gas-phase dissociation ZrCl3(OSiMe3)⁻ → ZrCl3 + OSiMe3⁻ by ωB97M-V//ωB97X-D3(BJ) (remark: not checked against measurements) → ΔE_diss(0 K) 4.01 eV
pre-reaction complex of the gas-phase ligand exchange MoO2Cl2 + AlH(CH3)2 → MoH(O)2Cl + Al(CH3)2Cl, in the singlet electronic state by r2SCAN-D4//ωB97X-D3(BJ) (remark: not checked against measurements) → enthalpy relative to the separated reactants at 298 K -86.0 kJ/mol
Ru(Me-amd)2 adsorbed on Ru(10-11), Me-amd: N,N'-dimethylacetamidinate by rev-vdW-DF2 → net Bader charge of the adsorbate -0.76 e, ΔΦ (after minus before adsorption) at one adsorbate per 1.59 nm² -1.35 eV, highest-frequency harmonic mode of the adsorbate 3035 cm⁻¹
single Sc atom adsorbed on a suspended 2H-WSe2 monolayer by rev-vdW-DF2 (remark: such values missed their lab check) → (+2/+1) CTL above the VBM -0.22 eV, (+2/+1) CTL below the CBM 1.82 eV, ε(+2/+1) − E_vac -5.53 eV
sublimation In2(C7H13N2)2(Me)4(s) → In2(C7H13N2)2(Me)4(g) (C7H13N2 has SMILES CC(C)[N-]C1=NCCC1), hypothetical molecular crystal built by substitution into the Al analogue's structure, P21/c, 2 f.u. per primitive cell by r2SCAN-D4//rev-vdW-DF2 (remark: the same calculation in rev-vdW-DF2 missed its lab check on differences between like compounds; the real compound may be bridged, and far less volatile) → sublimation energy at 0 K without ZPE 127.9 kJ/mol, approximate solid-to-gas enthalpy change at 298 K (static energy change − 2RT) 123.0 kJ/mol, D4 dispersion contribution to the static sublimation energy 85.7 kJ/mol
MgSiO3 (amorphous), reaction Si-O + HF → Si-F + H-O of one molecule with one Si-O bond, minimum from a search over such bonds by r2SCAN+rVV10 (remark: barely checked against measurements; a learned potential made the glass; probably about 0.2 eV too low, to judge by coupled cluster on molecules; the search is unsure in glasses with a metal; the molecule may have easier ways to react; the attacked bond doesn't fully break) → transition state energy ETS (referenced to the free gas and pristine glass) -0.32 eV
amorphous mixed oxide of indium, gallium and zinc in the atomic proportions 2:2:1, O atom (bonded to 1 In, 1 Ga and 1 Zn at 1.84 to 2.17 Å), defect-free quenched configuration #3 by r2SCAN with semicore states (remark: such values missed their lab check; a learned potential made the glass; the sign means little, as η is near 1) → electric quadrupole coupling constant C_Q of the O-17 nucleus 3.64 MHz
gas-phase dissociation SnMeCl3 → SnCl3 + CH3 by CCSD(T)//ωB97X-D3(BJ) (remark: not checked against measurements) → ΔE_diss(0 K) 2.96 eV
vacant oxygen site near the boundary between the Al2O3 overlayer and arsenic-terminated In0.5Ga0.5As(001), 5.2 Å into the amorphous Al2O3 from interface 1, the upper As-terminated (001) face of In0.5Ga0.5As against Al2O3, at a site bonded to 3 Al by DFT-HSE06 (remark: one site in one model; the glass itself may hold the carrier; this method missed its lab check) → ε(+1/0) − E_VBM, In0.5Ga0.5As 0.45 eV, EC − Et (+1/0, In0.5Ga0.5As) 0.07 eV, (+1/0) charge transition level above the VBM of amorphous Al2O3 4.31 eV, separation between the amorphous Al2O3 conduction-band edge and the +1/0 trap level, EC − Et 1.13 eV
amorphous In-Ga-Zn oxide (In:Ga:Zn = 10:1:1), O atom (bonded to 3 In and 1 Zn; 3.12 Å from the defect) at an O vacancy holding two H (charge 0; as two H on metals; the missing O was bonded to 2 In, 1 Ga and 1 Zn; nearest metals Ga at 2.2 Å, Zn at 2.2 Å, In at 2.2 Å, In at 2.3 Å and In at 3.6 Å) by HSE06 on r2SCAN geometries (remark: such values missed their lab check; a learned potential made the glass) → electric quadrupole coupling constant C_Q of the O-17 nucleus -1.30 MHz
electron-attachment-induced fragmentation of vapor-phase NbF3Cl2 into NbF2Cl2⁻ and neutral F by B2GP-PLYP-D3(BJ)//ωB97X-D3(BJ) (remark: not checked against measurements; a ground state's spin is unsure) → thermodynamic energy threshold E_thr at 0 K 3.01 eV
[Zn(NO2)(H2O)4]+ in aqueous media, octahedral, singlet, ligand bound by 2 O; ligand, in any protonation state: nitrite by B3LYP-D4/C-PCM with 12 explicit outer waters → average Zn–O(ligand) bond length 2.272 angstrom, mean bond length ⟨Zn–Ow⟩ 2.095 angstrom, number of hydrogen bonds accepted from the solute by outer-shell water molecules 8, no. of H-bonds accepted from outer H₂O 3
InAl7N8 (space group Cm), La on In's site, an ordered alloy, with chemical potentials relative to the elements of -2.89 eV for La and 0 eV for In by r2SCAN with HSE06 band edges (remark: not checked against measurements) → E_f(q = 0, EF = E_VBM) 2.90 eV, defect formation energy with EF halfway between the VBM and CBM 2.90 eV
an O vacancy in amorphous In-Zn oxide (In:Zn = 5:1), 174-atom sample no. 6, Fermi level at the conduction band minimum, against ½O2 by DD-PBE0 (remark: a learned potential made the glass; not checked against measurements) → formation plus migration energy for long-range diffusion, from the lowest-energy site, charge state +2 3.11 eV
AlB2-type NbB2 by DFT-r2SCAN (remark: not checked against measurements) → open Fermi surface sheets as a percentage of total Fermi surface area 72 %, fraction of the total Fermi surface area in closed electron pockets 27 %
CHF2CHF2 → CHF2 + CHF2 (gas phase), parent molecule: 1,1,2,2-tetrafluoroethane by r2SCAN-D4//ωB97X-D3(BJ) (remark: not checked against measurements) → ΔE_diss(0 K) 3.64 eV
bilayer of PtSSe (S-Pt-Se from the bottom) on H-MoTe2 in AbA BaC stacking, stacking notation starts at the bottom, capitals mark anions, common in-plane lattice imposed on the layers by r2SCAN+rVV10 (remark: not checked against measurements) → valence-band maximum (VBM) at K vs. vacuum above the slab -4.708 eV, fraction of the VBM probability density in layer 1 from the bottom 99 %, fraction of the VBM probability density in layer 2 from the bottom 1 %, E_CBM(0.73 Γ→K) − E_vac (top side) -4.210 eV, layer 1 character of the conduction-band minimum (bottom layer = 1) 6 %, layer 2 character of the conduction-band minimum (bottom layer = 1) 94 %
amorphous mixed oxide of indium, gallium and zinc in the atomic proportions 2:1:1, In atom (bonded to 6 O; 3.88 Å from the defect) at an O vacancy holding one H (charge -1; as H on metal; the missing O was bonded to 3 In and 1 Zn; nearest metals Zn at 1.8 Å, In at 2.2 Å, In at 2.7 Å, In at 2.8 Å and In at 3.4 Å) by LAK on r2SCAN geometries (remark: such values missed their lab check, which had only other elements; a learned potential made the glass; it may ionize in a larger cell; metals trap two of the electrons, and in HSE06 such forms are almost never as stable as charge +1) → ¹¹⁵In NQCC (C_Q) -235 MHz
rutile TiO2 codoped with 1 Al_Ti and 1 F_O per 8 f.u., most stable configuration found, (110)-oriented film, 0% in-plane biaxial strain, Cm symmetry by DFT-PBEsol (remark: not checked against measurements) → lowest zone-centre optical mode frequency (24-atom cell, LO–TO splitting neglected) 63 cm⁻¹, ω_max(Γ) (optical modes, 24-atom cell, no LO-TO splitting) 810 cm⁻¹
transition state of the gas-phase abstraction Ir(MeCp)(cod) + CH3 → Ir(cyclo[CH2CH2CHCHCH2CHCHCH])(MeCp) + CH4, doublet path; cod: 1,5-cyclooctadiene by ωB97X-D3(BJ) → imaginary-mode wavenumber (magnitude) 1593 cm⁻¹, total Hirshfeld charge of the reactant 1 fragment 0.04 e, net unpaired spin population on the atoms from the first reactant 0.46
amorphous In-Ga-Zn oxide (In:Ga:Zn = 1:3:2), O atom (bonded to 1 In and 2 Zn; 2.82 Å from the defect) at interstitial H (charge -1; as a hydroxyl; nearest metals Zn at 2.6 Å, In at 2.6 Å, In at 2.7 Å, Ga at 3.0 Å and Ga at 3.1 Å) by LAK on r2SCAN geometries (remark: such values missed their lab check; a learned potential made the glass; metals trap two of the electrons, and in HSE06 such forms are almost never as stable as charge +1) → electric quadrupole coupling constant C_Q of the O-17 nucleus 5.26 MHz
substitutional S on the Ru site at the RuAl(110)/Ti(0001) coincidence interface, 1 solute per 1.26 nm², 10:18 surface unit cell match, twist angle 5.3°, Ti strain -2.2% and -4.2% by DFT-r2SCAN (remark: this method missed its lab check; an idealized interface, with no sites tried inside the Ti; the conductor would break within itself first) → solute-induced change in the work of separation per solute atom in the Rice-Wang model, solute on the RuAl side after fracture (negative = embrittling) -1.64 eV, ΔW_sep (solute on the RuAl fracture surface) -0.21 J m⁻²
SiClI adsorbed on Si-terminated C49-TiSi2(021) (axes a < c < b) by optB88-vdW//rev-vdW-DF2 (remark: the same calculation in rev-vdW-DF2 missed its lab check) → energy of formation from HCl(g), SiH4(g), HI(g) and H2(g) -2.38 eV
O vacancy near the interface of monoclinic HfO2 with its (001) face on amorphous SiO2, interface 2 + 2.6 Å into m-HfO2, 4 hafnium neighbours by DFT-r2SCAN (remark: one site in one model; the same calculation in HSE06 missed its lab check) → Et − EV (+2/+1, m-HfO2) 3.07 eV, Et − EV (+1/0, m-HfO2) 3.30 eV